DFT results

When the reaction H* + H* → H2(g) (recombinative desorption) at two bonded surface atoms (In-H and N-H) on otherwise uncovered (11$\bar{2}$0) surface of InN (periodic surface cell, 1.40 nm²) is calculated with r2SCAN+rVV10 (remark: not checked against measurements), the reaction energy (to the separated products) is 1.41 eV, the reaction energy (to the adsorbed products, before desorption) is 1.28 eV and the desorption energy of the gaseous product is 0.13 eV.
We ran r2SCAN on diffusive transport of carbon in the bulk of tungsten (remark: this method missed its lab check) and found that its energy of the substitutional C above the most stable state of C there is 1.44 eV and its energy of the interstitial C above the most stable state of C there is 0.00 eV.
We ran r2SCAN on an O atom (bonded to 4 In; 2.92 Å from the defect) at an O vacancy (charge +2; the missing O was bonded to 4 In; nearest metals In at 2.2 Å, In at 2.4 Å, In at 2.7 Å, In at 2.8 Å and In at 3.5 Å) in a-In–Ga–Zn–O with cation ratio In:Ga:Zn = 10:1:1 (remark: such values missed their lab check; a learned potential made the glass; the sign means little, as η is near 1) and found that its quadrupole coupling C_Q of ¹⁷O is 2.31 MHz and its field-gradient asymmetry η is 0.98.
We ran rev-vdW-DF2//r2SCAN+rVV10 on the reaction HF(g) → HF(surface, split or whole) on GaN(10$\bar{1}$0) terminated by one NH$_{2}$ per top Ga and one H per top N, loaded with 8.1 HF/nm² (0.99 nm^2 surface supercell) (remark: not checked against measurements) and found that its mean reaction energy (from zero up to this coverage) is -1.25 eV and its mean reaction energy (from 6.1 per nm² up to this coverage) is -1.09 eV.
When the H-La pair (H$_\text{i}$–La$_\text{Hf}$) in HfO$_{4}$Zr (Pc, #7) (polar orthorhombic phase, Hf and Zr in alternate (001) planes, charge -1, spin 1/2, about C1 symmetry, nucleus: Zr with 7 O at 2.07 to 2.30 Å, with the most spin) is calculated with r2SCAN on HSE06 geometries (remark: hardly checked against measurements for such a metal; this charge is never the stable one; the orbital term is left out, and may be large; the isotropic part lacks core polarization; in a test radical the isotropic part was over 25% off the all-electron value), the axial ⁹¹Zr hyperfine coupling b (A∥ = a + 2b) is -14.6 MHz.
When the band of the O-H stretch of OH bonded to Si (2 modes per cell) at the reacting site after the step O-Hf(C5H5)2Cl* + H2O → O-Hf(C5H5)2(OH)* + HCl (earlier: HfCp2Cl2 binds at O-H and loses Cl as HCl) on α-cristobalite SiO$_{2}$(101) surface with 4.9 single silanol groups per nm² (supercell cross-section 1.6 nm²) is calculated with r2SCAN+rVV10 (remark: the product may have lower forms), the mean length of the stretching bonds is 0.962 Å and the Cartesian force constant between the bond's two atoms (along the bond) is 49.7 eV/Å².
We ran harmonic transition-state theory on RPBE//rev-vdW-DF2 on the reaction CH3OH* → CH2OH* + H* on Al-terminated D023-ZrAl3(110) and found that its log10 of the forward rate constant in s⁻¹ (200 °C) is -4.3, its log10 of the forward rate constant in s⁻¹ (300 °C) is -1.4, its log10 of the forward rate constant in s⁻¹ (400 °C) is 0.6, its log10 of the backward rate constant in s⁻¹ (300 °C, per site at unit coverages) is -1.5 and its log10 of the reaction probability per collision from the gas (300 °C) is -15.0.
When the reaction SiH3CH3* → CH3* + SiH3* on Si-terminated MnP-type RhSi(011) (axes b < a < c) precovered with 8.8 Cl per nm² (cell cross-section 1.58 nm^2) is calculated with optB88-vdW//rev-vdW-DF2 (remark: the same calculation in rev-vdW-DF2 missed its lab check on clean surfaces' barriers; the saddle has no imaginary mode on a rigid slab), the reverse activation barrier from the separately adsorbed products is 1.23 eV and the energy of the transition state relative to the gas-phase reactant is 0.69 eV.
When an O atom (in C12H9Co2O6; bonded to C; one of 3 alike) of reacted dicobalt hexacarbonyl tert-butylacetylene (split into C12H9Co2O6 (on N and Si) and H (on N)) on bare β-Si$_{3}$N$_{4}$ (0001) surface (at a coverage of 0.67/nm²) is calculated with PBEsol ΔSCF on r2SCAN+rVV10 geometries (remark: its lab check passed, but had no case like this; the surface is metastable, as it has a lower form; other products may be lower; less sure, as electrons probably drifted into a level that the hole pulls down), the core-level O 1s binding energy (from the vacuum level of the adsorbate-free surface, calibrated to one measured line) is 538.45 eV.
When an O atom (bonded to 3 In and 1 Zn at 2.05 to 2.18 Å) in amorphous In-Zn oxide (In:Zn = 1:2) (defect-free, quenched sample 5) is calculated with r2SCAN with semicore states (remark: such values missed their lab check; a learned potential made the glass), the quadrupole coupling C_Q of ¹⁷O is 2.70 MHz.
We ran r2SCAN on a-SiOₓ with x = 1.5 and one extra Ir atom (charge state +2, E$_{F}$ at midgap, averaged over the lowest-energy site of each cell) (remark: not checked against measurements; the glass is a bond-switching model; the glass settled further in some cells) and found that its solution energy (against bulk Ir) is 4.17 eV and its solution energy (against a free Ir atom) is -2.93 eV.
We ran r2SCAN on an O atom (bonded to 1 In and 2 Zn; 3.72 Å from the defect) at interstitial H (charge +1; as a hydroxyl; nearest metals Zn at 2.5 Å, Zn at 2.6 Å, Ga at 3.3 Å, Zn at 3.4 Å and In at 3.4 Å) in a-InGaZnO$_{4}$ (low density, 5.24 g/cc) (remark: such values missed their lab check; a learned potential made the glass; includes a lasting rearrangement of the glass) and found that its quadrupole coupling C_Q of ¹⁷O is 5.09 MHz and its field-gradient asymmetry η is 0.41.
When interstitial hydrogen near the interfaces of SiO$_{2}$ with the two polar faces of Al$_{0.25}$Ga$_{0.75}$N (1.5 Å into amorphous SiO$_{2}$ from interface 1 (metal-polar Al$_{0.25}$Ga$_{0.75}$N(0001)/SiO$_{2}$), bonded to 1 O at charge +1 and to 1 Ga at charge -1) is calculated with r2SCAN (remark: one site in one model; the same calculation in HSE06 missed its lab check), the transition level above valence band of Al0.25Ga0.75N (+1/-1) is 1.90 eV.
We ran PBE0-D3(BJ)/SMD//B3LYP-D4 on the Ge-Ge bond oxidation of GeH$_{2}$(OH)-GeH$_{3}$ (germanium cluster model) by peracetic acid with HF in aqueous solution (3 additional explicit water molecules, 1 M preassociated etchant, stepwise oxidation) (remark: this method missed its lab check; ωB97M-V's barriers for Ge and SiGe are far above those from measured etch rates) and found that its Gibbs energy barrier at 25 °C (largest rise from the reactants or any minimum reached first) is 95.6 kJ/mol and its log10 of the Eyring rate per bond in s⁻¹ (25 °C, 1 mol/L of preassociated etchant) is -4.0.
When a Si dangling bond (backed by three C) with added NH2 near the interface of nitrided SiO2 on the polar faces of 4H-SiC (Si-face 4H-SiC(0001)/nitrided SiO$_{2}$ interface 1, 0.7 Å on the 4H-SiC side) is calculated with HSE06 (remark: one site in one model; one charge is only metastable; a lower structure may be missing; the passivant also bonds to other atoms; its rebonding leaves an atom further out short of a bond; its depth differs with its charge; this method missed its lab check), the transition level above valence band of 4H-SiC (+2/0) is -0.44 eV and the transition level above valence band of 4H-SiC (+1/0) is -2.52 eV.
We ran r2SCAN on a Ga atom (bonded to 4 O; 3.56 Å from the defect) at an O vacancy holding one H (charge +1; as H on metal; the missing O was bonded to 2 In, 1 Ga and 1 Zn; nearest metals Ga at 1.6 Å, Zn at 2.1 Å, In at 2.4 Å, In at 2.5 Å and Ga at 3.2 Å) in a-In–Ga–Zn–O with cation ratio In:Ga:Zn = 4:1:1 (remark: such values missed their lab check; a learned potential made the glass) and found that its quadrupole coupling C_Q of ⁷¹Ga is 11.7 MHz and its field-gradient asymmetry η is 0.60.
We ran DD-RSH-CAM on Ir on Li's site in ferroelectric LiNbO3 (R3c) (remark: a further charge may be stable) and found that its lowest stable charge is -4 e.
We ran rev-vdW-DF2 on the band of the bend of NH bonded to three Mo (2 modes per cell) at the reacting site after the step NH2* → NH* + H* (earlier: NH2 is adsorbed alone) on bare (110)-oriented Mo (supercell cross-section 1.1 nm²) (remark: not checked against measurements; the product may have lower forms) and found that its infrared intensity (per cell, field normal to the surface) is 0.3 km/mol.
When an O atom (bonded to 1 Ga and 3 Zn; 2.44 Å from the defect) at an O vacancy holding one H (charge +1; as H on metal; the missing O was bonded to 2 Ga and 1 Zn; nearest metals Ga at 1.7 Å, Zn at 2.0 Å, Ga at 2.5 Å, Zn at 2.9 Å and Ga at 3.1 Å) in non-crystalline Ga-Zn oxide of metal composition Ga:Zn = 2:1 is calculated with HSE06 on r2SCAN geometries (remark: such values missed their lab check; a learned potential made the glass; includes a lasting rearrangement of the glass), the quadrupole coupling C_Q of ¹⁷O is 3.54 MHz.
When the vacancy-P pair (Va$_\text{C}$–P$_\text{Si}$) in 3C-CSi (3C polytype, charge state 0, S = 1/2, approximately Cs symmetry) is calculated with DD-PBE0 on HSE06 geometries, the net spin on all the C atoms is 0.27 electrons, the net spin on all the P atoms is 0.01 electrons and the net spin on all the Si atoms is 0.71 electrons.
We ran r2SCAN+rVV10 on one S atom on a suspended h-BN monolayer with a V_B whose 3 rim atoms are O-substituted (remark: r2SCAN+rVV10 missed the one such barrier measured; bonds of the sheet break open; the atom probably desorbs more easily than it passes) and found that its barrier to pass through the sheet from where it lands is 2.54 eV.
When an N atom (bonded to 2 C and Zr, and to Zr of the surface; one of 2 alike) of intact adsorbed Zr(NMe2)4 on hydroxylated monoclinic ZrO2(-111), with 4.5 bridging OH per nm² (coverage 0.75 per nm²) is calculated with PBEsol ΔSCF on r2SCAN+rVV10 geometries (remark: its lab check passed, but had no case like this; a bond of the surface opens), the core-level N 1s binding energy (from the vacuum level of the adsorbate-free surface, calibrated to one measured line) is 402.57 eV.
When the etch step (*Ge)(*GeH)2GeBr + HBr(g) → (*GeH)2GeBr2 + *GeH (HBr breaking the Ge-Ge back bond) on H/Ge(110) at a coverage of one H on every top-layer Ge atom (supercell cross-section 1.36 nm²) is calculated with transition-state theory on r2SCAN+rVV10 (remark: this method missed its lab check on barriers), the log10 of the rate of crossing the barrier in s⁻¹ (from the gas at 1 Torr, per free site, 25 °C) is -25.8, the log10 of the rate of crossing the barrier in s⁻¹ (from the gas at 1 Torr, per free site, 250 °C) is -13.2, the log10 of the rate of crossing the barrier in s⁻¹ (from the gas at 1 Torr, per free site, 600 °C) is -6.3, the log10 of the rate constant of crossing the barrier in s⁻¹ (from the adsorbed state, 25 °C) is -19.4 and the log10 of the rate constant of crossing the barrier in s⁻¹ (from the adsorbed state, 250 °C) is -5.5.
When an N vacancy plus F close to the interface between Si$_{3}$N$_{4}$ and a polar face of Al$_{0.25}$Ga$_{0.75}$N (in the Al$_{0.25}$Ga$_{0.75}$N layer, 3.9 Å from its metal-polar (0001) boundary with Si$_{3}$N$_{4}$ (interface 1)) is calculated with HISS (remark: one site in one model; a metastable level in HSE06; the same calculation in HSE06 missed its lab check), the transition level above valence band of Al0.25Ga0.75N (+2/+1) is 3.34 eV and the transition level above valence band of Al0.25Ga0.75N (+1/0) is 2.98 eV.
When CH$_{3}$CHCH* → CH$_{3}$CCH* + H* on Al/Cu-terminated θ-CuAl$_{2}$(101) is calculated with harmonic transition-state theory on RPBE//rev-vdW-DF2, the log10 of the forward rate constant in s⁻¹ (200 °C) is -0.2, the log10 of the forward rate constant in s⁻¹ (300 °C) is 2.1, the log10 of the forward rate constant in s⁻¹ (400 °C) is 3.7 and the log10 of the backward rate constant in s⁻¹ (300 °C, per site at unit coverages) is 4.0.
We ran r2SCAN+rVV10 on Al,Ta-codoped polar orthorhombic Hf$_{0.5}$Zr$_{0.5}$O$_{2}$ (Pca2₁) with 6.25% Al and 6.25% Ta on the cation sites (biaxially strained (0%) (001) film, one Hf$_{14}$Zr$_{14}$Al$_{2}$Ta$_{2}$O$_{64}$ special quasi-random supercell, monodomain state, direction 1 the long axis and direction 3 the polar axis, with P measured from fluorite) (remark: not checked against measurements) and found that its elastic constant C11 is 340 GPa, its elastic constant C22 is 392 GPa, its elastic constant C33 is 392 GPa, its elastic constant C23 is 131 GPa, its elastic constant C13 is 98 GPa and its elastic constant C12 is 128 GPa.
We ran rev-vdW-DF2 on the reaction Mo((CH3)3CN)2(N(CH3)2)2* → Mo((CH3)3CN)(N(CH3)2)2* + (CH3)3CN* on Si-terminated tetragonal MoSi2(112) precovered with 3.6 I per nm² (1.65 nm² cell) (remark: this method missed its lab check on clean surfaces' barriers; the surface itself rearranges) and found that its activation barrier from the adsorbed reactant is 2.29 eV and its energy of the transition state relative to the gas-phase reactant is -0.35 eV.
We ran r2SCAN on As on B's site next to Be on B's site in cubic BAs (F-43m) (in its lowest form at each charge) (remark: not checked against measurements) and found that its transition level above valence band (+1/0) is 0.82 eV, its pressure coefficient of the transition level's height above the valence band (+1/0) is 5 meV/GPa and its pressure coefficient of the transition level's depth below the conduction band (+1/0) is -12 meV/GPa.
We ran optB88-vdW//rev-vdW-DF2 on the reaction SiH2Cl2* → SiH2Cl* + Cl* on Si-terminated tetragonal WSi2(112) precovered with 4.8 CH3 per nm² (1.24 nm² cell) (remark: the same calculation in rev-vdW-DF2 missed its lab check on clean surfaces' barriers; the surface itself rearranges; the layer rearranges into a higher form than its reference, and a lower one may exist; the barrier may be too high, as the path starts above the reactants' lowest state) and found that its reverse activation barrier from the separately adsorbed products is 1.14 eV.
We ran r2SCAN+rVV10 on Si$_{2}$Cl$_{6}$/wz-ZnO(10$\bar{1}$0) (clean) (molecular adsorption, coverage 0.75 nm⁻²) (remark: not checked against measurements; at best metastable, as a reacted form is lower in r2SCAN+rVV10) and found that its adsorption energy (negative if bound) is -2.27 eV.
We ran HSE06 on r2SCAN geometries on an In atom (neighbours O at 2.06, 2.09, 2.10, 2.15 and 2.28 Å; nearest metal Zn at 2.66 Å; 4.02 Å from the defect) at an O vacancy with one H 2.8 Å away (charge 0; as H on metal; the missing O was bonded to 2 In, 1 Ga and 1 Zn; the metals nearest to the vacant site are In at 1.2 Å, Zn at 1.9 Å, Ga at 2.5 Å, In at 3.2 Å and Zn at 3.4 Å) in a-In–Ga–Zn–O with cation ratio In:Ga:Zn = 1:3:6 (remark: not checked against measurements; a learned potential made the glass; it may ionize in a larger cell; this method's Ga and In couplings were 30 to 70% too small in two measured radicals; the isotropic part lacks core polarization; this form is never the stable one in HSE06) and found that its isotropic ¹¹⁵In hyperfine coupling is 129 MHz, its principal ¹¹⁵In hyperfine value (smallest in size) is 126 MHz, its principal ¹¹⁵In hyperfine value (middle in size) is 126 MHz and its principal ¹¹⁵In hyperfine value (largest in size) is 135 MHz.
When an O atom (bonded to 3 Ga; 2.76 Å from the defect) at an O vacancy holding two H (charge +2; as one H on metal and a hydroxyl; the missing O was bonded to 3 Ga; nearest metals Ga at 1.9 Å, Ga at 2.3 Å, Ga at 2.5 Å, Ga at 2.7 Å and Ga at 2.9 Å) in amorphous Ga$_{2}$O$_{3}$ is calculated with LAK on r2SCAN geometries (remark: such values missed their lab check; a learned potential made the glass), the quadrupole coupling C_Q of ¹⁷O is 4.46 MHz.